ZrPb$_2$ (space group Fddd) | DFT-r2SCAN | density 10.19 g/cm^3 | average nearest-neighbor distance 3.073 Å | cell length a 6.056 Å | b-axis length 10.62 Å | c 20.50 Å | mean bond length between the Zr site and its 10 nearest neighbours 3.099 Å